Computed values

compound & system & functional & remark & result \\
\hline
amorphous Zr0.6Sn0.4O2 on GaN & - & dielectric-dependent PBE0 & a learned potential made the glass & calculated gate dielectric bandgap 4.631 eV \\
C_Si at the abrupt SiO$_2$/Si(110) interface & 2D concentration of 1.59×10¹⁴ atoms per cm² & HSE06 & energies inside the oxide are probably several eV too high; an idealized interface; this method failed its lab check & ΔE vs. main interface site (Si site, Si interior) 0.31 eV; solute energy relative to the main interface site (Si site, second atomic layer on the Si side) 0.00 eV; relative energy (Si site in bulk-like SiO$_2$ vs. main interface site) 5.17 eV \\